Simulation summary

P-3m1 MgCl2(0001) on P63mc InN(0001)A by r2SCAN+rVV10 → interface dipole (ID) 1.19 eV
LaRh3 on Ge(001) by r²SCAN → interfacial energy per unit area (γ_int) -0.82 J/m2
LaCrSi (Pnma) by r²SCAN → Néel temperature T_N 825 K, T_MF 1120 K, total magnon bandwidth W_mag 164 meV
tetragonal AlPt5Ni2Y2 (P4/mbm) by r²SCAN → EFG asymmetry (Ni) 0.17
K2MnTe2 (Ibam) by r2SCAN + SOC → Mn orbital magnetic moment (spin quantization axis along a) 0.034 Bohr magnetons, Mn orbital moment for magnetization along the b axis 0.034 Bohr magnetons
monoclinic Ir2CoTe6 (C2/m) by r2SCAN + SOC → MCA constant 0.49 MJ/m³, E_MAE 0.65 meV per magnetic atom
tetragonal Pd3CoSc4 (P4/mmm) by r2SCAN + SOC → MCA constant 0.00 MJ/m³, E_MAE 0.00 meV per magnetic atom
hexagonal Pt6Ge2Si (P-62m) by r²SCAN → electric field gradient V_zz at Si 0.21 ×10²¹ V/m²
scheelite-type LaAsO4 by GW (G₀W₀@r2SCAN) → calculated direct gap E_g^dir 7.11 eV, calculated E_gap with SO coupling 7.11 eV, calculated minimum direct band gap with spin-orbit coupling 7.11 eV
tetragonal Pt6ThY (P4/mmm) by r²SCAN → electric field gradient V_zz at Th 0.47 ×10²¹ V/m², size of the Th NMR quadrupolar coupling C_Q 35.4 MHz, highest ν_NQR(Th) 10.6 MHz
BaCaAlF7 (P2/c), holes by HSE06 + SOC (remark: The holes are so heavy that they may hop rather than move in bands, which the calculation assumes) → thermopower S with 1e+18 carriers/cm³ at 300 K 750 uV/K, thermopower S with 1e+19 carriers/cm³ at 300 K 552 uV/K, thermopower S with 1e+20 carriers/cm³ at 300 K 353 uV/K, thermopower S with 1e+21 carriers/cm³ at 300 K 147 uV/K
orthorhombic In2Sc5Y (Pbam) by r²SCAN → average partial charge on scandium by Bader partitioning 0.76 e
monolayer MoS2 on Ag(110) by r2SCAN+rVV10 → change in E_vac after adding the 2D layer 0.353 eV
AgAuGa2S4 (I-4), 197Au Mössbauer spectrum by r²SCAN → quadrupolar splitting for Au 1.07 mm/s, electric field gradient V_zz at Au 10.1 ×10²¹ V/m², EFG asymmetry (Au) 0.00
orthorhombic BaB2S3O13 (Pnma), absolute temperature 300 K by r²SCAN → lattice thermal conductivity along the a axis 1.6 W m⁻¹ K⁻¹, lattice thermal conductivity along the b axis 1.0 W m⁻¹ K⁻¹, lattice thermal conductivity along [001] 2.7 W m⁻¹ K⁻¹
P213 CoSi(100) on P-62m CaAgAs(10-10) by r2SCAN+rVV10 with HSE06 band edges (remark: this method failed a lab check: a barrier's change between two metals on one substrate) → n-SBH 0.12 eV, p-SBH -0.06 eV
tetragonal RuSnMnO6 (P4_2nm) by r²SCAN → T_MF 334 K, total magnon bandwidth W_mag 89 meV, spin-wave stiffness constant D 637 meV Å², exchange stiffness parameter 2.6 pJ/m
triclinic OsCuF6 (P-1) by r2SCAN+U → electric field gradient V_zz at Os 21.1 ×10²¹ V/m², EFG asymmetry (Os) 0.06
tetragonal IrMnLaSi2 (I-4m2), 193Ir Mössbauer effect by r²SCAN → quadrupolar splitting for Ir -0.45 mm/s, electric field gradient V_zz at Ir -2.82 ×10²¹ V/m², EFG asymmetry (Ir) 0.44
Rb3Ce3USe8 (R-3m) by r2SCAN+rVV10 → electric field gradient V_zz at Rb -4.16 ×10²¹ V/m², EFG asymmetry (Rb) 0.24, size of the Rb NMR quadrupolar coupling C_Q 13.4 MHz, highest ν_NQR(Rb) 6.78 MHz
Ni0.75Cu0.25O (Fm-3m), configurationally random alloy by r2SCAN+U → energy of mixing 11.1 meV per atom, regular solution parameter Ω 0.118 eV per shared site, total spin moment per atom 0.00 μB/atom
rhombohedral TaEuBa2O6 (R-3), absolute temperature 300 K by r²SCAN → phonon frequency below which 50% of the heat is carried for a grain size of 100 nm 107 cm-1, phonon frequency below which 90% of the heat is carried for a grain size of 100 nm 334 cm-1
triclinic Mo2Si4O23P4 (P-1), absolute temperature 300 K by r2SCAN+U → median lifetime of the phonons responsible for heat conduction along the hardest heat-flow direction 1.2 ps
orthorhombic Sn7Co2La3 (Cmmm) by r²SCAN → Curie temperature T_C 74 K, T_MF 89 K, Weiss temperature 89 K, total magnon bandwidth W_mag 111 meV